[r2SCAN+rVV10] CaGeN (P4/nmm), (110) surface: work function = 2.9 eV
[r2SCANh] ordered In0.25Ga1.75O3 (P-1): atomic volume = 11 Å^3/atom